{"formula": "CsPbDyI6", "sg": "P312", "xc": "r²SCAN+rVV10", "iodine 5p occupation number per atom": 5.4, "occupied I 5p band center relative to the valence band maximum [eV]": -1.27}
{"formula": "intermetallic YZrGa4", "sg": "Immm", "xc": "r2SCAN", "450 nm reflectance [%]": 47, "550 nm reflectance [%]": 47, "633 nm reflectance [%]": 50, "650 nm reflectance [%]": 51}
{"formula": "FrMn(SeO4)2", "sg": "C2/m", "xc": "r²SCAN+U", "separation of the two highest valence bands in the VBM spin channel [eV]": 0.58}
{"formula": "intermetallic La2Pd3Zn4Ga", "sg": "P-4m2", "xc": "r2SCAN", "average La Bader charge [e]": 1.58, "average Pd Bader charge [e]": -0.97, "average Zn Bader charge [e]": 0.00, "average Ga Bader charge [e]": -0.27}